Simulation summary

InTl2Rb2 (P1, #1) by r2SCAN+rVV10 → shear elastic modulus 8.2 GPa, Young's modulus 21.2 GPa
TiCoNa2O4 (Imma, #74) by r2SCAN → crystal density 4.31 g cm⁻³, energy above the lowest-energy combination of other phases 58 meV/atom, cohesive energy 5.10 eV atom⁻¹
LaMnSbO (P4/nmm) by r2SCAN → current spin polarization P (maximized over direction) 0.0 %, largest altermagnetic band splitting 0.00 eV, average altermagnetic spin splitting 0.000 eV
Sr2BaCl6 (Immm, #71) by r2SCAN+rVV10 → V/N 29.4 Å³/atom
CuLuOSe (P4/nmm, #129) by r2SCAN+rVV10 → calculated minimum vertical gap between the valence and conduction bands 1.62 eV
Ta3CoGe (Pmc21) by PBE → total magnetic moment per atom 0.00 μB/atom
Mn3Co3B2 (Amm2) by r2SCAN → largest site-resolved magnetic moment 3.30 μB, magnetization 1.95 T, magnitude of the spin polarisation of the Fermi-level density of states 26 %, energetic preference for ferromagnetism over the lowest-lying alternative ordering 20 meV per magnetic atom
LiSiB (F-43m, #216) by r2SCAN → crystal density 2.45 g cm⁻³, energy above the lowest-energy combination of other phases 38 meV/atom, cohesive energy 4.32 eV atom⁻¹